Computed values

Formula  System  Functional  Remark  log10(k<sub>Eyring</sub>/s⁻¹) per bond at 80 °C with 1 mol/L etchant
aqueous cleavage of the Si-N bond of SiCl(OH)2-NHSiH3 (a cluster model of nitride with leftover Cl) by F⁻  with 3 extra explicit water molecules and 1 M etchant, via an associative route  LC-ωPBE-D3(BJ)/SMD//B3LYP-D4  this method missed its lab check; the change with temperature is unreliable; a lower path may exist; ωB97M-V's Si-N barriers are far below those from measured etch rates  -0.2